DFT results

Crystal & Functional & Remark & Ta-F distance in the transition state (breaking bond) [Å] & Magnitude of the transition state's imaginary frequency (rigid slab) [cm-1] & Net Bader charge on the adsorbate in the transition state [e] & Zero-point correction to the forward barrier [eV] \\
\hline
dissociation of adsorbed Ta(HF)(NH)F3 to adsorbed Ta(NH)F3 and HF on N-terminated ε-TaN(10-11) & rev-vdW-DF2 & a reactant or product has no intact minimum & 3.00 & 93 & -0.97 & -0.04 \\